Simulation summary

* a-SiO$_{2}$ slab with 4.1 surface OH per nm², bis(ethylcyclopentadienyl)ruthenium adsorbed on a full inhibitor layer of (3-aminopropyl)triethoxysilane (bound by APTES + H* → SiC7H18NO2* + C2H6O; 1.4 per nm²), surface cell area 1.45 nm²: transition-state theory on optB88-vdW//r2SCAN+rVV10 (remark: not checked against measurements; one patch of a glass that a learned potential made; the slab has a lower form; with estimated vibrations) Arrhenius activation energy of molecular desorption at 250 °C 1.01 eV, log10 of the rate coefficient for molecular desorption in s⁻¹ at 150 °C 6.2, log10 of the rate coefficient for molecular desorption in s⁻¹ at 250 °C 8.5, log10 of the rate coefficient for molecular desorption in s⁻¹ at 350 °C 10.1
* beta-Si$_{3}$N$_{4}$ (0001) with 6.0 OH and 6.0 NH groups per nm², HfI4 adsorbed, surface cell area 1.50 nm²: transition-state theory on optB88-vdW//r2SCAN+rVV10 (remark: not checked against measurements; includes a surface proton's move; the slab has a lower form) Arrhenius activation energy of molecular desorption at 250 °C 1.46 eV, log10 of the rate coefficient for molecular desorption in s⁻¹ at 150 °C 0.9, log10 of the rate coefficient for molecular desorption in s⁻¹ at 250 °C 4.3, log10 of the rate coefficient for molecular desorption in s⁻¹ at 350 °C 6.5, log10 of the rate coefficient for molecular desorption in s⁻¹ at 450 °C 8.1
* clean W(110), aniline adsorbed, surface cell area 1.13 nm²: transition-state theory on rev-vdW-DF2//r2SCAN+rVV10 (remark: this method missed its lab check on desorption) Arrhenius activation energy of molecular desorption at 250 °C 3.21 eV, log10 of the rate coefficient for molecular desorption in s⁻¹ at 150 °C -18.8, log10 of the rate coefficient for molecular desorption in s⁻¹ at 250 °C -11.5, log10 of the rate coefficient for molecular desorption in s⁻¹ at 350 °C -6.5, log10 of the rate coefficient for molecular desorption in s⁻¹ at 450 °C -3.0
* bare Ru(0001), MoO2Cl2 adsorbed on a full inhibitor layer of butylphosphonic acid (bound by BuPO3H2 → PC4H10O3* + ½ H2; 5.7 per nm²), less one molecule per cell,, 1.57 nm² cell: transition-state theory on optB88-vdW//r2SCAN+rVV10 (remark: not checked against measurements; the reference layer relaxed to a lower form; with estimated vibrations) Arrhenius activation energy of molecular desorption at 400 °C 1.98 eV, log10 of the rate coefficient for molecular desorption in s⁻¹ at 250 °C -1.7, log10 of the rate coefficient for molecular desorption in s⁻¹ at 400 °C 2.6, log10 of the rate coefficient for molecular desorption in s⁻¹ at 550 °C 5.3
* bare amorphous Al2O3, MoOCl4 adsorbed, 1.11 nm² cell: transition-state theory on r2SCAN+rVV10 (remark: one patch of a glass that a learned potential made; the adsorbed molecule has a nearly broken bond) Arrhenius activation energy of molecular desorption at 250 °C 2.26 eV, log10 of the attempt frequency for molecular desorption in s⁻¹ at 250 °C 17.6, log10 of the rate coefficient for molecular desorption in s⁻¹ at 150 °C -9.3, log10 of the rate coefficient for molecular desorption in s⁻¹ at 250 °C -4.1, log10 of the rate coefficient for molecular desorption in s⁻¹ at 350 °C -0.7, log10 of the rate coefficient for molecular desorption in s⁻¹ at 450 °C 1.8